DFT results

compound & space group & functional & remark & direction-averaged hole mass mh (harmonic mean) [m₀] \\
\hline
Rb2NaZrOF5 & I4mm & PBEsol & doubtful & 4.315 \\